DFT (PBEsol) gives Ru₅Ir₆Co (Immm) a lowest optical phonon at the zone centre (negative if imaginary) of 123.7 cm⁻¹.